Calculated properties

Crystal & Symmetry & System & Method & Remark & net atomic charge of Pd from Bader analysis, defect charge state +4 [e] & net atomic charge of Pd from Bader analysis, defect charge state +3 [e] & net atomic charge of Pd from Bader analysis, defect charge state +2 [e] & net atomic charge of Pd from Bader analysis, defect charge state 0 [e] \\
\hline
ferroelectric LiNbO3 & R3c & interstitial Pd & r²SCAN & the guest may have taken a host atom's site & 1.52 & 1.30 & 1.07 & 0.34 \\